formula; symmetry; method; volumetric mass density [g/cm^3]; energy above the convex hull of competing phases [meV atom⁻¹]; crystal binding energy relative to isolated atoms [eV per atom]
Hg3AsSe4I; P63mc; r2SCAN+rVV10; 7.16; -8; 2.20